Computed values

At the r2SCAN ΔSCF level, Mo on In's site next to N on O's site in bixbyite In2O3 [Ia-3] (charge +2, on the In site with 6 O at 2.13 to 2.23 Å, atom: Mo with 1 N at 1.75 Å and 5 O at 1.90 to 2.35 Å, part of the defect) (remark: such values missed their lab check, which had only other elements; less sure, as charge may have moved towards the hole) shows a Mo 3d core-level binding energy shift relative to substitutional Mo on the In site in charge state +3 of -1.22 eV and a final-state contribution to the Mo 3d core-level shift relative to Mo on the In site in charge state +3 of 0.14 eV.
At the r2SCAN+rVV10 level, a gain peak (mostly the Ge-H stretch of GeH bonded to Ge and two Si) in the infrared difference spectrum (after less before, reacting groups only, field normal to the surface, 20 cm-1 line width) of the step O-H* + Hf(NMe2)4 → O-Hf(NMe2)3* + HNMe2 on Si0.5Ge0.5(100), with OH on each dimer's Si and H on its Ge, on alternate sides of the row (1.2 nm² cell) (remark: one random arrangement of the alloy; the product may have lower forms) shows a harmonic vibrational frequency of 2015 cm^-1.
According to rev-vdW-DF2//r2SCAN+rVV10, the etch step (*N)2SiF2 + HF(g) + H2O(g) → (*N)SiF3 + *NH + H2O(g) (HF breaking the Si-N back bond, with H2O as the proton's relay; once the site has reacted with 1 HF) on Si₃N₄ (amorphous, surface NH₂: 4.3 nm⁻², surface NH: 4.3 nm⁻²) (fourfold-coordinated Si, initially 1.59/1.60 Å from its F neighbors and 1.71/1.73 Å from its N neighbors, 1.71 Å bond dissociates, 1.16 nm² simulation cell) (remark: r2SCAN+rVV10 missed its lab check on barriers; a proton is already shared or passed in the adsorbed state; its edge-sharing tetrahedra may be unusually reactive; one patch of a glass that a learned potential made; one site of one small amorphous model; the surface is metastable, as it has a lower form) has a reaction barrier measured from the adsorbed initial state of 1.44 eV.
At the r2SCAN on HSE06 geometries level, an O-site vacancy neighboring a substitutional F impurity at the O site in quartz-type GeO₂ (charge 0, spin 1/2, about C1 symmetry, nucleus: O with 2 Ge at 1.76 to 1.77 Å, 4.38 Å from the atom with the most spin) (remark: this charge is never the stable one; in a test radical the isotropic part was over 25% off the all-electron value) shows an isotropic hyperfine interaction with the oxygen-17 nucleus of -73.6 MHz and an anisotropic part b of the ¹⁷O hyperfine interaction (A∥ = a_iso + 2b) of -4.62 MHz.
According to PBEsol on r2SCAN geometries, Y in solid solution in ZrN [Fm3̄m] (chemical potentials bounded by the elemental phases or spontaneous vacancy formation, competing compounds not considered) (remark: the same calculation in r2SCAN missed its lab check) has a Zr-rich equilibrium activation enthalpy of diffusion via V_Zr, with its most stable site as the zero of energy of 7.49 eV and a N-rich equilibrium activation enthalpy of diffusion via V_Zr, with its most stable site as the zero of energy of 4.52 eV.
According to DFT (PBEsol), O diffusion along the coincidence interface of Ru(0001) with β-Si3N4(0001) (surface cell ratio 25:3, misorientation 30°, ε1 = 2.6% and ε2 = 2.6% in Si₃N₄) (remark: the same calculation in r2SCAN missed its lab check; an idealized interface) has an E_segr vs the solute in its ground-state site in bulk Ru (<0 = bound) of -3.16 eV.
At the ωB97M-V/C-PCM//B3LYP-D4 level, the reaction HCl + In(NH₂)₂(NH₃)(NHIn(NH₂)₂(NH₃)) → InCl(NH₂)₂(NH₃) + In(NH₂)₃(NH₃) in aqueous solution (in pure water, 1 M undissociated molecules, continuum solvation only) (remark: checked against only a few measurements) shows a ΔG of reaction (25 °C) of -122.5 kJ/mol.
According to HSE06 hybrid DFT, an interstitial H atom neighboring a substitutional Y impurity at the Zr site in ordered Hf₀.₅Zr₀.₅O₂ [Pc] (ordered phase of the alloy, minimum-energy defect configuration at each q) (remark: not checked against measurements) has a lowest eigenvalue of the elastic dipole tensor in charge state 0 (positive for lattice expansion) of 6.5 eV, an intermediate eigenvalue of the elastic dipole tensor in charge state 0 (positive for lattice expansion) of 11.3 eV and a largest eigenvalue of the defect force-dipole tensor at charge 0 (positive when the defect expands the lattice) of 12.9 eV.
According to r2SCAN with semicore states, an In atom (bonded to 5 O at 2.06 to 2.43 Å) in a-InGaZnO (In:Ga:Zn = 5:1:6) (pristine, quenched model 7) (remark: such values missed their lab check, which had only other elements; a learned potential made the glass) has a nuclear quadrupole interaction constant C_Q(¹¹⁵In) of 80 MHz.
At the rev-vdW-DF2 level, the band of the Al-C stretch of CH3 bonded to Al and Ru (mixed with the symmetric Ru-O stretch of O bonded to Al and three Ru; Al-C stretch of CH3 bonded to Al; the lower in wavenumber of 2 such; one mode per cell) at the reacting site after the step AlMe3 → AlMe2* + Me* on O/Ru(0001) at θ = 1/4 ML, hcp hollow sites, (2×2) (cell area 1.0 nm²) (remark: not checked against measurements; the product may have lower forms) shows an IIR per cell (E ⊥ surface) of 14 km/mol.
At the r2SCAN meta-GGA level, a P-site vacancy neighboring a substitutional C impurity at the P site in cubic InP [F4̄3m] (charge +2, Cs symmetry, local vibrational mode: the 2nd highest of 3) shows a harmonic frequency of 539 cm^-1, a vibrational wavenumber in the harmonic approximation using a cell with 64 sites and a single k point of 544 cm^-1 and a harmonic vibrational wavenumber after ¹²C → ¹³C isotopic substitution of the defect's C of 519 cm^-1.
According to rev-vdW-DF2, an ordered monolayer of the sulfonic acid C6H6O3S (R-SO3H → RSO3* + H*, R = phenyl, H* on a surface anion) on bare (001) surface of the monoclinic polymorph of ZrO₂ (Γ = 3.73 molecules nm⁻², 1/cell) (remark: this kind of calculation missed its lab check; such tilts were far too large; includes a rearrangement of the surface) has an angle between the chain axis and the surface normal of 42 degrees.
At the r2SCAN+rVV10 level, the band of the rock of SH2 bonded to Zn (mixed with the wag of SH2 bonded to Zn; the higher in wavenumber of 2 such; one mode per cell) at the reacting site before the step S-H* + HfCl4 → S-HfCl3* + HCl on zinc-blende ZnS(110), with one H2S for each top Zn, a third of them split into SH and H (1.2 nm² cell) (remark: not checked against measurements) shows an IIR per cell (E ⊥ surface) of 0.0 km/mol.
At the TASK level, the C interstitial near the SiO₂/4H-SiC(11̄00) interface (in SiO₂ (amorphous), d = 5.1 Å from interface 2, bonded neighbours 1 O + 1 Si and 1 O + 2 Si in charge states +2 and -2, respectively) (remark: one site in one model; shallow levels aren't counted; includes a wider rearrangement of the stack; the defect moves or rebonds away from this site) shows a favoured charge state with the Fermi energy at the 4H-SiC VBM of 2 e and an equilibrium charge state at EF = EC in 4H-SiC of 0.00 e.
At the HSE06+D3(BJ) level, an O vacancy near the interface of amorphous SiO₂ on monolayer MoS₂ (5.1 Å deep in the a-SiO₂ layer measured from interface 1, bonded to 2 Si) (remark: one site in one model; shallow levels aren't counted) shows a most stable charge state for EF at the valence band maximum of monolayer MoS₂ of 2 e and a stable defect charge at EC − EF = 0 in 1L MoS₂ of 0.00 e.
At the HSE06 (partly with r2SCAN force constants) + T-matrix and Boltzmann transport level, an interstitial Co atom in zincblende GaAs (charge state +1, 2 unpaired electrons, free-carrier scattering neglected, defect concentration 1 × 10²⁰ cm⁻³) (remark: the same calculation in r2SCAN missed its lab check on dopants that give free carriers; the defect's scattering is probably a little low; leaves out scattering by the defect's spin or reorientation) shows a decrease in the lattice contribution to the thermal conductivity at room temperature of 22 % and an additional thermal resistivity at room temperature of 6.3 m K/kW.